First-principles data

bixbyite In$_2$O$_3$, Li replacing In (LiIn), In site of C2 symmetry, charge state +1, 1 unpaired electrons, carrier scattering excluded, 1×10^20 cm^-3 defects
functional: r²SCAN + T-matrix and Boltzmann transport
remark: this method missed its lab check on dopants that give free carriers; leaves out scattering by the defect's spin or reorientation; rough, as an atom is too loosely held to be harmonic
average defect scattering rate of 0.5 THz phonons from mass contrast alone: 0.013 ns⁻¹
average defect scattering rate of 1 THz phonons from mass contrast alone: 0.20 ns⁻¹
average defect scattering rate of 1.5 THz phonons from mass contrast alone: 0.91 ns⁻¹
average defect scattering rate of 2 THz phonons from mass contrast alone: 2.6 ns⁻¹
average defect scattering rate of 3 THz phonons from mass contrast alone: 11 ns⁻¹
average defect scattering rate of 4 THz phonons from mass contrast alone: 36 ns⁻¹